[BEEF-vdW on rescaled rev-vdW-DF2 geometries] Ir_Si defect 0.6 Å beneath the Co/Si-terminated (100) surface of CoSi (remark: the same calculation in rev-vdW-DF2 missed its lab check on pure metals): ΔE_seg (this site minus the equivalent site at 4.4 Å depth) = -0.71 eV